At the r²SCAN level, Sn2Mg (P-62m) (fixed MgIn2 cell) shows an unscreened plasma energy averaged over polarisation directions of 7.790 eV, an in-plane Drude plasma frequency of 7.971 eV, a c-axis Drude plasma frequency of 7.413 eV, a (ρλ)_avg over directions of 9.391 10⁻¹⁶ Ω m², a basal-plane ρλ of 9.218 10⁻¹⁶ Ω m² and a ρ0λ along c of 9.757 10⁻¹⁶ Ω m².
According to DFT-LDA, Cu2ZnSiS4 (Pc) (+2.4% biaxial strain in the (100) plane, other dimensions held) has a calculated VBM–CBM gap of 1.27 eV. In the lab, unstrained Cu2ZnSiS4 (α, orthorhombic) shows a band gap of 3.04 eV.